Crystal  Symmetry  Method  Result
CuHfLiScSn$_{4}$  Pmm2, orthorhombic  PET-OMat-S (machine-learned potential)  lowest optical phonon at the zone centre (negative if imaginary) 56.92 cm⁻¹
Cl$_{6}$Fr$_{2}$Te  Fm$\bar{3}$m, cubic  DFT-PBEsol  lowest optical phonon at the zone centre (negative if imaginary) 35.57 cm⁻¹; mean electronic relative permittivity 3.405; onset of strong absorption (10 per μm) 2.917 eV; reflectance at 589 nm 15.49 %; refractive index at 589 nm 2.298; extinction coefficient at 589 nm 0.000
ScAuGa  P-62m  SevenNet-0 (machine-learned potential)  lowest optical phonon at the zone centre (negative if imaginary) 54.90 cm⁻¹
AgCu$_{4}$In$_{4}$Pd$_{3}$  P3m1, trigonal  PET-OMat-S (machine-learned potential)  lowest optical phonon at the zone centre (negative if imaginary) 13.56 cm⁻¹
AlGePd$_{2}$  P2$_{1}$/c, monoclinic  DFT-PBEsol  lowest optical phonon at the zone centre (negative if imaginary) 73.39 cm⁻¹
Mg2Sc2Au  I4/mmm  DFT (LDA)  lowest optical phonon at the zone centre (negative if imaginary) 73.41 cm⁻¹
AgHf$_{3}$Mn$_{2}$  P4/mmm, tetragonal  DFT-HSE06  lowest optical phonon at the zone centre (negative if imaginary) 72.55 cm⁻¹
Ge2SeTe  P4/mmm  DFT-r2SCAN  lowest optical phonon at the zone centre (negative if imaginary) -128.5 cm⁻¹
Ti5Cu3Ru2  P3m1  PET-OMat-S (machine-learned potential)  lowest optical phonon at the zone centre (negative if imaginary) -37.42 cm⁻¹
CoTi$_{7}$  Im$\bar{3}$m, cubic  DFT-PBEsol  lowest optical phonon at the zone centre (negative if imaginary) -164.2 cm⁻¹
H$_{6}$PdRb$_{2}$  Fm$\bar{3}$m, cubic  PBEsol0  lowest optical phonon at the zone centre (negative if imaginary) 76.37 cm⁻¹
GaAl6N4As3  R3m  PET-MAD-S 1.6 (machine-learned potential)  lowest optical phonon at the zone centre (negative if imaginary) 46.97 cm⁻¹